LDA run on MnPtCoSn (space group F-43m) (remark: doubtful: it includes the strain energy of another functional's geometry) finished: formation energy = 0.0 eV per atom